Simulation summary

- intermetallic RuIn2 in P4/mmm, #123: DFT (r2SCAN) cell volume per atom 21.1 Å³ per atom
- ordered In0.5Ga0.5BSb2 in Amm2, #38: DFT (LDA) cell volume per atom 23.6 Å³ per atom